Computed values

| compound | method | Hirshfeld charge on the Cu in the first reactant [e] | Ge-H distance (reacting bond in the second reactant) [Å] | Ge-H Mayer bond order (reacting bond in the second reactant) | Hirshfeld charge on the Ge in the second reactant [e] |
|---|---|---|---|---|---|
| oxidative addition reaction CuCl + GeH4 → CuH(GeH3)Cl in the gas phase | ωB97X-D3(BJ) | 0.42 | 1.53 | 0.96 | 0.24 |